First-principles data

crystal; case; method; remark; result
C grain boundary diffusion along the Σ9 (114)[11̄0] symmetric tilt boundary in fcc Rh; -; GGA-PBEsol; the same calculation in r2SCAN missed its lab check; "relative energy of substitutional C, referenced to the most stable C state there 1.40 eV; energy of the C interstitial relative to the lowest-energy C configuration there 0.00 eV"
carbon interfacial diffusion at the coincidence-lattice interface of Cu(111) against Ru(0001); heterointerface cell of 13:12 surface cells at 16.1°, Ru lattice strained to fit by -2.7% and -2.7%; r²SCAN; "this method missed its lab check; an idealized interface; metastable, as the host can rebuild around the defect"; relative energy of substitutional C, referenced to the most stable C state there 0.94 eV
C diffusion along the coincidence interface of Ru(0001) with Ta-terminated WC-type TaN(0001); 16:13 heterointerface supercell, azimuthal angle 13.9°, misfit strain of 2.2% and 2.2% accommodated in TaN; GGA-PBEsol; "the same calculation in r2SCAN missed its lab check; an idealized interface; metastable, as the host can rebuild around the defect"; relative energy of substitutional C, referenced to the most stable C state there 2.87 eV
C diffusion along the Σ9 (114)[11̄0] STGB in bcc Mo; -; GGA-PBEsol; the same calculation in r2SCAN missed its lab check; "relative energy of substitutional C, referenced to the most stable C state there 2.43 eV; energy of the C interstitial relative to the lowest-energy C configuration there 0.00 eV"